Simulation summary

Within r2SCAN+U shifted to the HSE06 gap, LaNiPuO6 [P-31c] is found to have a refractive index at long wavelengths of 2.28, an electronic permittivity of 5.18, a refractive index at 589 nm of 2.44, a birefringence at long wavelengths of 0.092, a birefringence at 589 nm of 0.135 and an onset of direct absorption at 1 per μm of 2.78 eV.

Within r2SCAN shifted to the HSE06 gap, CaAgF5 [P-1, triclinic] is found to have a refractive index at long wavelengths of 1.70, an electronic permittivity of 2.89, a refractive index at 589 nm of 1.96, a birefringence at long wavelengths of 0.163, a birefringence at 589 nm of 0.492 and an onset of direct absorption at 1 per μm of 2.19 eV.

PuCl4 [P2/c, monoclinic] was studied in r2SCAN+rVV10 shifted to the HSE06 gap, where its refractive index at long wavelengths equals 1.91, its electronic permittivity equals 3.66, its refractive index at 589 nm equals 2.03, its birefringence at long wavelengths equals 0.173, its birefringence at 589 nm equals 0.244 and its onset of direct absorption at 1 per μm equals 2.55 eV.

Within r2SCAN+U+rVV10 shifted to the HSE06 gap, KLiVCl6 [C2, monoclinic] is found to have a refractive index at long wavelengths of 1.85, an electronic permittivity of 3.43, a refractive index at 589 nm of 1.96, a birefringence at long wavelengths of 0.053, a birefringence at 589 nm of 0.078 and an onset of direct absorption at 1 per μm of 2.44 eV.

C8H26O4Pt2 [P-1, triclinic] was studied in r2SCAN+rVV10 shifted to the HSE06 gap, where its refractive index at long wavelengths equals 1.73, its electronic permittivity equals 3.00, its refractive index at 589 nm equals 1.76, its birefringence at long wavelengths equals 0.021, its birefringence at 589 nm equals 0.024 and its Abbe number equals 39.

K2TeBr2Cl4 [I4/m, tetragonal] was studied in r2SCAN+rVV10 shifted to the HSE06 gap, where its refractive index at long wavelengths equals 2.07, its electronic permittivity equals 4.27, its refractive index at 589 nm equals 2.20, its birefringence at long wavelengths equals 0.160, its birefringence at 589 nm equals 0.246 and its Abbe number equals 9.1.

Within r2SCAN+U shifted to the HSE06 gap, TiTaVO6 [P42nm, tetragonal] is found to have a refractive index at long wavelengths of 2.30, an electronic permittivity of 5.27, a refractive index at 589 nm of 2.40, a birefringence at long wavelengths of 0.108, a birefringence at 589 nm of 0.111 and an onset of direct absorption at 1 per μm of 2.80 eV.

RbYbSb [P4/nmm, tetragonal] was studied in r2SCAN+rVV10 shifted to the HSE06 gap, where its refractive index at long wavelengths equals 2.46, its electronic permittivity equals 6.07, its refractive index at 589 nm equals 2.90, its birefringence at long wavelengths equals 0.109, its birefringence at 589 nm equals 0.207 and its onset of direct absorption at 1 per μm equals 1.91 eV.

Within r2SCAN+U shifted to the HSE06 gap, Li3Mn3CrO8 [C2/m] is found to have a refractive index at long wavelengths of 2.21, an electronic permittivity of 4.89, a refractive index at 589 nm of 2.40, a birefringence at long wavelengths of 0.322, a birefringence at 589 nm of 0.424 and an onset of direct absorption at 1 per μm of 2.50 eV.

Within r2SCAN shifted to the HSE06 gap+SOC, K2LiAlBi2 [Ibam] is found to have a refractive index at long wavelengths of 3.13, an electronic permittivity of 9.82, a refractive index at 589 nm of 3.41, a birefringence at long wavelengths of 0.318, a birefringence at 589 nm of 0.418 and an onset of direct absorption at 1 per μm of 0.93 eV.

Within r2SCAN shifted to the HSE06 gap, KOsOF4 [C2/m] is found to have a refractive index at long wavelengths of 2.24, an electronic permittivity of 5.02, a refractive index at 589 nm of 2.75, a birefringence at long wavelengths of 1.466, a birefringence at 589 nm of 2.485 and an onset of direct absorption at 1 per μm of 2.58 eV.

Within r2SCAN+U shifted to the HSE06 gap, Na2SrCoO4 [I-4, tetragonal] is found to have a refractive index at long wavelengths of 2.01, an electronic permittivity of 4.04, a refractive index at 589 nm of 2.15, a birefringence at long wavelengths of 0.444, a birefringence at 589 nm of 0.579 and an onset of direct absorption at 1 per μm of 2.75 eV.

CdSiTeO6 [P-31c, trigonal] was studied in r2SCAN shifted to the HSE06 gap, where its refractive index at long wavelengths equals 1.86, its electronic permittivity equals 3.47, its refractive index at 589 nm equals 1.89, its birefringence at long wavelengths equals 0.073, its birefringence at 589 nm equals 0.077 and its Abbe number equals 45.

Ca4BiSbO [I4mm, tetragonal] was studied in r2SCAN+rVV10 shifted to the HSE06 gap, where its refractive index at long wavelengths equals 2.83, its electronic permittivity equals 8.02, its refractive index at 589 nm equals 3.38, its birefringence at long wavelengths equals 0.092, its birefringence at 589 nm equals 0.205 and its onset of direct absorption at 1 per μm equals 1.80 eV.

Na3LaY2Se6 [C2/m, monoclinic] was studied in r2SCAN+rVV10 shifted to the HSE06 gap, where its refractive index at long wavelengths equals 2.35, its electronic permittivity equals 5.51, its refractive index at 589 nm equals 2.50, its birefringence at long wavelengths equals 0.121, its birefringence at 589 nm equals 0.159 and its Abbe number equals 11.

AgI [F-43m] was studied in r2SCAN+rVV10 shifted to the HSE06 gap, where its refractive index at long wavelengths equals 2.15, its electronic permittivity equals 4.61, its refractive index at 589 nm equals 2.27, its onset of direct absorption at 1 per μm equals 2.52 eV, its calculated onset above band gap equals 0.02 eV and its onset of direct absorption at 10 per μm equals 3.85 eV. Experimentally, it has a refractive index of 2.22 (sphalerite, at 589 nm) and an electronic permittivity of 4.72 (zinc blende).